[HSE (33% exact exchange) defect energies in mass action] crystal of GaSb with zinc doping of 10^19.95 per cm³, thermally annealed at 400 °C following 700 °C growth at anion share 0.7 under hydrogen at 10^−1 bar (remark: in holes, at the solubility limit): doping limit in cm⁻³ (log10) = 20.54